First-principles data

At the r²SCAN+rVV10 level, Cs2LiEuI6 in Fm-3m shows a band centre from the Fermi level (filled shells, I 5p) of -1.25 eV.
At the r²SCAN+U level, Na3Sc2MoO6 in C2/m shows a mean Bader basin volume (Na) of 7.8 Å³, a mean Bader basin volume (Sc) of 8.3 Å³, a mean Bader basin volume (Mo) of 12.9 Å³ and a mean Bader basin volume (O) of 14.5 Å³.
According to r²SCAN+rVV10, BaIn3Bi2 in C2/m has a states at the Fermi level of 0.49 per eV per atom.
At the r²SCAN+rVV10 level, Cs6AlAs3 in P21/m shows an electron mass (at 18° from [101]) of 0.28 m_e, an electron mass (at 9° from [10−1]) of 0.34 m_e and an electron mass (along b) of 0.59 m_e.